Simulation summary

With r2SCAN-D4//rev-vdW-DF2, we obtain for the sublimation Ti2(C7H17N2O)2(OiPr)6(s) → Ti2(C7H17N2O)2(OiPr)6(g) (C7H17N2O has SMILES CN(C)CC([O-])CN(C)C) (molecular crystal, C2/c, Z = 4 per primitive cell, hypothetical packing taken from the Zr analogue, ordered model of a disordered structure) (remark: the same calculation in rev-vdW-DF2 missed its lab check on differences between like compounds; the molecule's bonding changes as it leaves the crystal) a static-lattice sublimation energy of 132.4 kJ mol⁻¹, a sublimation enthalpy at 298 K from the static energy with a −2RT correction of 127.5 kJ mol⁻¹ and a change in D4 dispersion energy on sublimation (static, gas minus crystal) of 117.3 kJ mol⁻¹. Calculations on solid Y(bipy)(C6H9O2)3 (C6H9O2 has SMILES CCC(=O)C=C(C)[O-]) (molecular solid, P21/c, 4 f.u. per primitive cell, assumed isostructural with the erbium analogue) with PBE0-D4//rev-vdW-DF2 (remark: the same calculation in rev-vdW-DF2 missed its lab check on differences between like compounds) yield a static-lattice sublimation energy of 193.2 kJ mol⁻¹, a sublimation enthalpy at 298 K from the static energy with a −2RT correction of 188.2 kJ mol⁻¹ and a change in D4 dispersion energy on sublimation (static, gas minus crystal) of 192.7 kJ mol⁻¹. Calculations on solid Dy(C11H24N3)(C5H5)2 (C11H24N3 has SMILES CC(C)[N-]C(=NC(C)(C)C)NC(C)C) (molecular crystal, orthorhombic, Pbca, Z = 8) with PBE0-D4//rev-vdW-DF2 (remark: the same calculation in rev-vdW-DF2 missed its lab check on differences between like compounds) yield a static-lattice sublimation energy of 116.2 kJ mol⁻¹, a sublimation enthalpy at 298 K from the static energy with a −2RT correction of 111.3 kJ mol⁻¹ and a change in D4 dispersion energy on sublimation (static, gas minus crystal) of 126.2 kJ mol⁻¹. Calculations on solid Ti(C6H6NO)2(OtBu)2 (C6H6NO has SMILES [O-]Cc1ccccn1) (molecular solid crystallizing in P21/c, primitive cell containing 8 formula units) with rev-vdW-DF2 (remark: this method missed its lab check on differences between like compounds; this functional's sublimation energies depend on the pseudopotentials) yield a static-lattice sublimation energy of 148.8 kJ mol⁻¹, a sublimation enthalpy at 298 K from the static energy with a −2RT correction of 143.9 kJ mol⁻¹, a negative of the intermolecular contribution to the lattice energy (−U_inter) of 161.8 kJ mol⁻¹ and an energy change on relaxing an isolated molecule from its crystal geometry of -12.9 kJ mol⁻¹. With rev-vdW-DF2, we obtain for solid Fe(C10H12O)(CO)3 (C10H12O has SMILES CC(=O)C=CC1=CCCC=C1) (molecular solid crystallizing in P21/c, primitive cell containing 4 formula units) (remark: this method missed its lab check on differences between like compounds; this functional's sublimation energies depend on the pseudopotentials) a static-lattice sublimation energy of 117.5 kJ mol⁻¹, a molar sublimation enthalpy Δ_subH_m(298 K) of 111.9 kJ mol⁻¹, a negative of the intermolecular contribution to the lattice energy (−U_inter) of 122.0 kJ mol⁻¹ and an energy change on relaxing an isolated molecule from its crystal geometry of -4.5 kJ mol⁻¹. Calculations on solid Re(C10H8N)(CO)3 (C10H8N has SMILES C1=C[N-]C(=C2C=CC=C2)C=C1) (molecular crystal, space group P21/c, 4 formula units per primitive cell) with r2SCAN+rVV10//rev-vdW-DF2 (remark: the same calculation in rev-vdW-DF2 missed its lab check on differences between like compounds) yield a static-lattice sublimation energy of 132.0 kJ mol⁻¹ and a molar sublimation enthalpy Δ_subH_m(298 K) of 126.3 kJ mol⁻¹. Calculations on solid Fe(C5H4tBu)(P5) (12 formula units per primitive unit cell of the Pnma molecular crystal) with PBE0-D4//rev-vdW-DF2 (remark: the same calculation in rev-vdW-DF2 missed its lab check on differences between like compounds) yield a static-lattice sublimation energy of 111.6 kJ mol⁻¹, a sublimation enthalpy at 298 K from the static energy with a −2RT correction of 106.7 kJ mol⁻¹ and a change in D4 dispersion energy on sublimation (static, gas minus crystal) of 120.4 kJ mol⁻¹. Calculations on solid Pd(C11H21N2)(allyl) (C11H21N2 has SMILES CC(=CC(C)=NC(C)C)[N-]C(C)C) (molecular solid crystallizing in P21/c, primitive cell containing 4 formula units) with rev-vdW-DF2 (remark: this method missed its lab check on differences between like compounds; this functional's sublimation energies depend on the pseudopotentials) yield a static-lattice sublimation energy of 121.2 kJ mol⁻¹, a sublimation enthalpy at 298 K from the static energy with a −2RT correction of 116.2 kJ mol⁻¹, a negative of the intermolecular contribution to the lattice energy (−U_inter) of 122.5 kJ mol⁻¹ and an energy change on relaxing an isolated molecule from its crystal geometry of -1.3 kJ mol⁻¹. With rev-vdW-DF2, we obtain for solid Nd(ptac)3(bipy) (molecular solid crystallizing in P-1, primitive cell containing 2 formula units) (remark: this method missed its lab check on differences between like compounds; this functional's sublimation energies depend on the pseudopotentials) a static-lattice sublimation energy of 212.8 kJ mol⁻¹, a sublimation enthalpy at 298 K from the static energy with a −2RT correction of 207.8 kJ mol⁻¹, a negative of the intermolecular contribution to the lattice energy (−U_inter) of 229.9 kJ mol⁻¹ and an energy change on relaxing an isolated molecule from its crystal geometry of -17.1 kJ mol⁻¹. With PBE0-D4//rev-vdW-DF2, we obtain for the sublimation 1/2 In2(C4H7O3)2(Me)4(s) → InC6H13O3(g) (C4H7O3 has SMILES COC(=O)C(C)[O-]) (molecular crystal, space group P1, 1 formula unit per primitive cell) (remark: the same calculation in rev-vdW-DF2 missed its lab check on differences between like compounds) a static-lattice sublimation energy of 128.4 kJ mol⁻¹ and a molar sublimation enthalpy Δ_subH_m(298 K) of 122.6 kJ mol⁻¹. With r2SCAN+rVV10//rev-vdW-DF2, we obtain for solid Ga(C19H36N3)Cl2 (C19H36N3 has SMILES CC(C)N(C(=NC1CCCCC1)[N-]C1CCCCC1)C(C)C) (molecular solid, C2/c, 2 f.u. per primitive cell, assumed isostructural with the aluminum analogue) (remark: the same calculation in rev-vdW-DF2 missed its lab check on differences between like compounds) a static-lattice sublimation energy of 162.5 kJ mol⁻¹ and a sublimation enthalpy at 298 K from the static energy with a −2RT correction of 157.6 kJ mol⁻¹. With PBE0-D4//rev-vdW-DF2, we obtain for the sublimation 1/2 V2(OiPr)8(s) → VC12H28O4(g) (molecular crystal, space group P-1, 1 formula unit per primitive cell) (remark: the same calculation in rev-vdW-DF2 missed its lab check on differences between like compounds) a static-lattice sublimation energy of 107.1 kJ mol⁻¹ and a molar sublimation enthalpy Δ_subH_m(298 K) of 102.6 kJ mol⁻¹. With r2SCAN+rVV10//rev-vdW-DF2, we obtain for solid Sm(C5H4SiMe3)3 (C5H4SiMe3 has SMILES C[Si](C)(C)c1cc[cH-]c1) (molecular crystal, orthorhombic, Pbca, Z = 8) (remark: the same calculation in rev-vdW-DF2 missed its lab check on differences between like compounds) a static-lattice sublimation energy of 151.9 kJ mol⁻¹ and a sublimation enthalpy at 298 K from the static energy with a −2RT correction of 146.9 kJ mol⁻¹. Calculations on solid Co(C9H18N)4 (C9H18N has SMILES CC(C)(C)C(=[N-])C(C)(C)C) (molecular crystal, space group P-1, 2 formula units per primitive cell) with rev-vdW-DF2 (remark: this method missed its lab check on differences between like compounds; the functionals differ unusually, so an electronic state is unsure; this functional's sublimation energies depend on the pseudopotentials) yield a static-lattice sublimation energy of 165.2 kJ mol⁻¹, a sublimation enthalpy at 298 K from the static energy with a −2RT correction of 160.3 kJ mol⁻¹, a negative of the intermolecular contribution to the lattice energy (−U_inter) of 176.9 kJ mol⁻¹ and an energy change on relaxing an isolated molecule from its crystal geometry of -11.7 kJ mol⁻¹. Calculations on solid Al(C5H15N2Si)3 (C5H15N2Si has SMILES CN(C)[N-][Si](C)(C)C) (molecular solid, P-1, 4 f.u. per primitive cell, assumed isostructural with the indium analogue) with rev-vdW-DF2 (remark: this method missed its lab check on differences between like compounds; this functional's sublimation energies depend on the pseudopotentials) yield a static-lattice sublimation energy of 132.7 kJ mol⁻¹, a sublimation enthalpy at 298 K from the static energy with a −2RT correction of 127.8 kJ mol⁻¹, a negative of the intermolecular contribution to the lattice energy (−U_inter) of 137.3 kJ mol⁻¹ and an energy change on relaxing an isolated molecule from its crystal geometry of -4.6 kJ mol⁻¹. With PBE0-D4//rev-vdW-DF2, we obtain for the sublimation Zr2(hmds)2(NMe2)4Cl2(s) → Zr2(hmds)2(NMe2)4Cl2(g) (molecular crystal, space group C2/c, 2 formula units per primitive cell) (remark: the same calculation in rev-vdW-DF2 missed its lab check on differences between like compounds) a static-lattice sublimation energy of 140.9 kJ mol⁻¹, a sublimation enthalpy at 298 K from the static energy with a −2RT correction of 135.9 kJ mol⁻¹ and a change in D4 dispersion energy on sublimation (static, gas minus crystal) of 172.0 kJ mol⁻¹.